Simulation summary

HSE06 on r2SCAN geometries run on amorphous In-Ga oxide (In:Ga = 1:5), Ga atom (bonded to 4 O; 3.30 Å from the defect) at interstitial H (charge +1; as a hydroxyl; nearest metals Ga at 2.4 Å, Ga at 2.6 Å, Ga at 2.9 Å, Ga at 2.9 Å and In at 3.1 Å) (remark: such values missed their lab check; a learned potential made the glass; includes a lasting rearrangement of the glass) finished: C_Q (e²qQ/h) of ⁷¹Ga = 34.2 MHz